{"formula": "adsorbate-free, SrO-terminated (001) slab of tetragonal SrTiO3", "case": "etch step CF3I(g) → CF3 (on 1 O and 2 Sr) + I (on 2 Sr) (CF3I breaking its C-I bond), lateral cell area of 1.21 nm²", "xc": "r²SCAN+rVV10", "iodine-carbon distance in the transition-state geometry, for the bond that breaks [Å]": 2.52, "lower bound on the magnitude of the transition-state imaginary frequency [cm-1]": 285}
{"formula": "ZrO2(-111) (monoclinic, clean surface)", "case": "etch step CF3I(g) → CF3 (on 1 O and 1 Zr) + I (on 2 Zr) (CF3I breaking its C-I bond), periodic slab with a lateral area of 1.33 nm²", "xc": "r²SCAN+rVV10", "iodine–carbon separation in the transition state for the bond that breaks [Å]": 2.67, "TS imaginary frequency (lower bound) [cm-1]": 295}